Calculated properties

BaSr₃Zr₄O₁₂ (Pm) was studied in r2SCAN+SOC, where its spin-splitting energy ΔE (VB) equals 0.00 meV and its conduction band spin-splitting energy equals 0.00 meV.

CuSbS₃ (R3̄) was studied in r2SCAN+SOC, where its spin-splitting energy ΔE (VB) equals 0.00 meV, its spin-splitting parameter α of the valence band equals 0.00 eV Å, its conduction band spin-splitting energy equals 0.00 meV and its conduction-band spin-splitting constant α equals 0.00 eV Å.

YTa3O9 (P21/m) was studied in r2SCAN+SOC, where its spin-splitting energy ΔE (VB) equals 0.00 meV, its spin-splitting parameter α of the valence band equals 0.00 eV Å, its conduction band spin-splitting energy equals 0.00 meV and its conduction-band spin-splitting constant α equals 0.00 eV Å.

LiPaI6 (C2) was studied in r2SCAN+SOC, where its spin-splitting energy ΔE (VB) equals 2 meV, its spin-splitting parameter α of the valence band equals 0.05 eV Å and its conduction band spin-splitting energy equals 2 meV.

Within r2SCAN+SOC, W3MoSe6S2 (P3m1) is found to have a spin-splitting energy ΔE (VB) of 0.00 meV and a conduction band spin-splitting energy of 18 meV.

Within r2SCAN+SOC, Tl6CdF8 (R-3) is found to have a spin-splitting energy ΔE (VB) of 0.00 meV, a spin-splitting parameter α of the valence band of 0.00 eV Å, a conduction band spin-splitting energy of 0.00 meV and a conduction-band spin-splitting constant α of 0.00 eV Å.

TlAl3S5 (C2/m) was studied in r2SCAN+SOC, where its spin-splitting energy ΔE (VB) equals 0.00 meV, its spin-splitting parameter α of the valence band equals 0.00 eV Å, its conduction band spin-splitting energy equals 0.00 meV and its conduction-band spin-splitting constant α equals 0.00 eV Å.

LiMgInMo₃O₁₂ (P1̄) was studied in r2SCAN+SOC, where its spin-splitting energy ΔE (VB) equals 0.00 meV, its spin-splitting parameter α of the valence band equals 0.00 eV Å, its conduction band spin-splitting energy equals 0.00 meV and its conduction-band spin-splitting constant α equals 0.00 eV Å.

C₂₈H₂₈Br₂N₂O₁₂ (P1̄) was studied in r2SCAN+SOC, where its spin-splitting energy ΔE (VB) equals 0.00 meV, its spin-splitting parameter α of the valence band equals 0.00 eV Å, its conduction band spin-splitting energy equals 0.00 meV and its conduction-band spin-splitting constant α equals 0.00 eV Å.

Within r2SCAN+SOC, C₁₀H₁₂CdN₂O₈S₂ (P2₁/c) is found to have a spin-splitting energy ΔE (VB) of 0.00 meV, a spin-splitting parameter α of the valence band of 0.00 eV Å, a conduction band spin-splitting energy of 0.00 meV and a conduction-band spin-splitting constant α of 0.00 eV Å.

C₁₂H₁₈N₂O₂ (P2₁/c) was studied in r2SCAN+SOC, where its spin-splitting energy ΔE (VB) equals 0.00 meV, its spin-splitting parameter α of the valence band equals 0.00 eV Å, its conduction band spin-splitting energy equals 0.00 meV and its conduction-band spin-splitting constant α equals 0.00 eV Å.

titanium oxyfluoride (TiOF₂) (C222₁) was studied in r2SCAN+SOC, where its spin-splitting energy ΔE (VB) equals 8 meV and its conduction band spin-splitting energy equals 2 meV.

LiInSn₂Br₆ (R3) was studied in r2SCAN+SOC, where its spin-splitting energy ΔE (VB) equals 0.00 meV, its spin-splitting parameter α of the valence band equals 0.14 eV Å, its conduction band spin-splitting energy equals 120 meV and its conduction-band spin-splitting constant α equals 0.71 eV Å.

LaIrH6 (R-3m) was studied in r2SCAN+SOC, where its spin-splitting energy ΔE (VB) equals 0.00 meV, its spin-splitting parameter α of the valence band equals 0.00 eV Å, its conduction band spin-splitting energy equals 0.00 meV and its conduction-band spin-splitting constant α equals 0.00 eV Å.

C21H14N2O3 (P21) was studied in r2SCAN+SOC, where its spin-splitting energy ΔE (VB) equals 0.00 meV and its conduction band spin-splitting energy equals 0.00 meV.

Hf2Pt2SnGe (Pm) was studied in r2SCAN+SOC, where its spin-splitting energy ΔE (VB) equals 20 meV, its conduction band spin-splitting energy equals 4 meV and its conduction-band spin-splitting constant α equals 0.15 eV Å.

Cs₂RbLaBr₆ (P2₁/c) was studied in r2SCAN+SOC, where its spin-splitting energy ΔE (VB) equals 0.00 meV, its spin-splitting parameter α of the valence band equals 0.00 eV Å, its conduction band spin-splitting energy equals 0.00 meV and its conduction-band spin-splitting constant α equals 0.00 eV Å.

BiGaV₂O₈ (P3̄m1) was studied in r2SCAN+SOC, where its spin-splitting energy ΔE (VB) equals 0.00 meV, its spin-splitting parameter α of the valence band equals 0.00 eV Å, its conduction band spin-splitting energy equals 0.00 meV and its conduction-band spin-splitting constant α equals 0.00 eV Å.

C₆H₈O₆ (P2₁) was studied in r2SCAN+SOC, where its spin-splitting energy ΔE (VB) equals 0.00 meV and its conduction band spin-splitting energy equals 0.00 meV.

BaSrAsH (P6₃mc) was studied in r2SCAN+SOC, where its spin-splitting energy ΔE (VB) equals 70 meV and its conduction band spin-splitting energy equals 23 meV.

Within r2SCAN+SOC, CsNa₂SbBr₆ (R3) is found to have a spin-splitting energy ΔE (VB) of 78 meV and a conduction band spin-splitting energy of 130 meV.

Within r2SCAN+SOC, CH₄AgClN₂S (Pbca) is found to have a spin-splitting energy ΔE (VB) of 0.00 meV, a spin-splitting parameter α of the valence band of 0.00 eV Å, a conduction band spin-splitting energy of 0.00 meV and a conduction-band spin-splitting constant α of 0.00 eV Å.

Within r2SCAN+SOC, LiBeAsO4 (I-4) is found to have a spin-splitting energy ΔE (VB) of 0.00 meV and a conduction band spin-splitting energy of 0.00 meV.

Within r2SCAN+SOC, P2O3 (P21) is found to have a spin-splitting energy ΔE (VB) of 0.00 meV and a conduction band spin-splitting energy of 1 meV.

NaMg₄As₃ (R3̄m) was studied in r2SCAN+SOC, where its spin-splitting energy ΔE (VB) equals 0.00 meV, its spin-splitting parameter α of the valence band equals 0.00 eV Å, its conduction band spin-splitting energy equals 0.00 meV and its conduction-band spin-splitting constant α equals 0.00 eV Å.

Within r2SCAN+SOC, TlScSe4 (P4/nbm) is found to have a spin-splitting energy ΔE (VB) of 0.00 meV, a spin-splitting parameter α of the valence band of 0.00 eV Å, a conduction band spin-splitting energy of 0.00 meV and a conduction-band spin-splitting constant α of 0.00 eV Å.

C₂₄H₁₆N₈O₁₂ (P1̄) was studied in r2SCAN+SOC, where its spin-splitting energy ΔE (VB) equals 0.00 meV, its spin-splitting parameter α of the valence band equals 0.00 eV Å, its conduction band spin-splitting energy equals 0.00 meV and its conduction-band spin-splitting constant α equals 0.00 eV Å.

Within r2SCAN+SOC, benitoite-type BaTiGe₃O₉ is found to have a spin-splitting energy ΔE (VB) of 7 meV and a conduction band spin-splitting energy of 0.00 meV.

SrBi₂ZrO₆ (R3) was studied in r2SCAN+SOC, where its spin-splitting energy ΔE (VB) equals 24 meV and its conduction band spin-splitting energy equals 600 meV.

Within r2SCAN+SOC, MgSnSe2 (R-3m) is found to have a spin-splitting energy ΔE (VB) of 0.00 meV, a spin-splitting parameter α of the valence band of 0.00 eV Å, a conduction band spin-splitting energy of 0.00 meV and a conduction-band spin-splitting constant α of 0.00 eV Å.

NaLiInBr₃ (P2₁/m) was studied in r2SCAN+SOC, where its spin-splitting energy ΔE (VB) equals 0.00 meV, its spin-splitting parameter α of the valence band equals 0.00 eV Å, its conduction band spin-splitting energy equals 0.00 meV and its conduction-band spin-splitting constant α equals 0.00 eV Å.

Y₂AtCl₂ (C2/m) was studied in r2SCAN+SOC, where its spin-splitting energy ΔE (VB) equals 0.00 meV, its spin-splitting parameter α of the valence band equals 0.00 eV Å, its conduction band spin-splitting energy equals 0.00 meV and its conduction-band spin-splitting constant α equals 0.00 eV Å.